amorphous As2Se3, one NH3 molecule, at one cell's lowest site, centred 1.93 Å from the nearest atom of the undisturbed glass, closest contact N to As 2.05 Å, at rest by r2SCAN+rVV10 (remark: a learned potential made the glass; bonds of the glass change) → maximum guest harmonic frequency in the frozen-host approximation 3410 1/cm, harmonic vibrational frequency of the guest's 2nd highest mode with the glass atoms frozen 3280 1/cm, 3rd largest harmonic wavenumber of the guest species with the host immobilized 3190 1/cm, 4th highest harmonic frequency of the guest (host atoms fixed) 1570 1/cm, 5th highest harmonic frequency of the guest (host atoms fixed) 1560 1/cm, 6th highest harmonic frequency of the guest (host atoms fixed) 1270 1/cm
hydroxylated monoclinic ZrO2(-111), with 4.5 bridging OH per nm², surface O atom (bonded to H and Zr, and to Hf of the adsorbate; 0.9 Å above the adsorbate-free surface's top heavy atom) beside intact adsorbed HfCp2Cl2, coverage 0.75 per nm² by PBEsol ΔSCF on r2SCAN+rVV10 geometries (remark: its lab check passed, but had no case like this; partly dissociated, with a bond stretched by over 18%; at best metastable, as a reacted form is lower; a bond of the surface opens) → O 1s BE (vs. E_vac of the adsorbate-free surface, one-point calibration to experiment) 536.34 eV, oxygen 1s core-electron binding energy shift (ΔCEBE) from the same level in the substrate 1.51 eV
amorphous GaZnO_x (Ga/Zn = 1/5), Zn atom (neighbours O at 1.87, 1.91, 2.07, 2.15 and 2.46 Å; nearest metal Ga at 2.72 Å; 2.26 Å from the defect) at interstitial H (charge +1; as a hydroxyl; nearest metals Zn at 2.3 Å, Zn at 2.3 Å, Zn at 2.5 Å, Zn at 2.6 Å and Zn at 2.6 Å) by LAK ΔSCF on r2SCAN geometries (remark: not checked against measurements; a learned potential made the glass; without the cell's charged background, about 0.2 eV higher per unit of positive charge) → ΔEB(Zn 2p) with respect to the pristine-film Zn average 0.11 eV
fluorinated rutile SnO2(110) (9.3 F/nm²), ligand transfer F* + Hacac → acac* + HF, which hands acac to a top Sn atom (originally bonded to 5 O and 1 F), 1.29 nm² cell by RPBE//r2SCAN+rVV10 (remark: not checked against measurements; its electronic state is in doubt; sensitive to the slab's thickness) → pre-reaction adsorption energy, negative for a bound state -0.21 eV
undercoordinated C site (three Si neighbors, one dangling bond) to which Cl has been added near the boundary between Al2O3 and 4H-SiC(0001), 1.1 Å into the 4H-SiC from interface 2, the C face, (000-1), of 4H-SiC against Al2O3 by HSE (remark: one site in one model; the site was built around H, so may be tight; a lower structure may be missing; the passivant also bonds to other atoms; not checked against measurements) → Cl binding energy at fixed charge state q = 0 (free-atom reference, positive = bound) 0.41 eV, energy required to remove the bound Cl as a free atom when the Fermi level lies at the 4H-SiC valence band maximum (VBM) 0.41 eV
bare Ru(0001) slab, Si atom (bonded to 2 H and 2 N) of intact adsorbed SiH2(NEt2)2, coverage 0.63 per nm² by r2SCAN ΔSCF on r2SCAN+rVV10 geometries (remark: not checked against measurements; at best metastable, as a reacted form is lower) → initial-state part of the Si 2p3/2 shift (relative to Si bonded to 2 H and 2 N in gaseous SiH2(NEt2)2, after adding the adsorbate-free surface's work function) 1.68 eV
beryllium and tin co-doped GaN, hexagonal BN-like polymorph with planarity enforced, 25% and 25% of cation sites respectively, stress-free, one quasi-random Ga24Be12Sn12N48 cell by HSE06 on r2SCAN+rVV10 geometries (remark: not checked against measurements) → VBM position with the wurtzite VBM as zero, anion-aligned 0.88 eV, shift of the conduction band minimum from its wurtzite-phase value, referenced to the anions -0.07 eV
GaAs (gallium arsenide) (F-43m), substitutional Se on the As site at the Ga-core 30° Shockley partial, Burgers vector 1/6⟨112⟩, line along ⟨110⟩, glide plane (111), core structure: glide set, with its core atoms paired along the line, one defect per 16.0 Å of line by HSE06 on r2SCAN geometries (remark: the same calculation in r2SCAN missed its lab check in Si; includes the potential of a charged line, which depends on the cell) → Eb to the dislocation (Eb > 0 attractive), EF − E_VBM = 0.42 eV 0.37 eV, Eb to the dislocation (Eb > 0 attractive), EF − E_VBM = 1.27 eV 0.37 eV